| Crystal | Case | Functional | Remark | Result |
|---|---|---|---|---|
| scission of surface-bound Mo(PF3)4 into surface-bound Mo(PF3)3 and PF3 on Mo(110) | - | harmonic transition-state theory on rev-vdW-DF2 | this method missed its lab check on barriers; an earlier saddle may be higher | log10 of the forward rate constant in s⁻¹ (200 °C) 8.7; log10 of the forward rate constant in s⁻¹ (300 °C) 9.3; log10 of the forward rate constant in s⁻¹ (400 °C) 9.8; log10 of the backward rate constant in s⁻¹ (300 °C, per site at unit coverages) 2.3 |
| the reaction Ru(tmm)* + O* → Ru* + CH2C(CH2)CH2O* on Ru(10-11) | tmm: trimethylenemethane | harmonic transition-state theory on rev-vdW-DF2 | this method missed its lab check on barriers; the saddle is only one stage's, and another may be higher; DFT didn't follow the whole path | log10 of the forward rate constant in s⁻¹ (200 °C, per site at unit coverages) -9.7; log10 of the forward rate constant in s⁻¹ (300 °C, per site at unit coverages) -5.7; log10 of the forward rate constant in s⁻¹ (400 °C, per site at unit coverages) -2.8; log10 of the backward rate constant in s⁻¹ (300 °C, per site at unit coverages) 3.6 |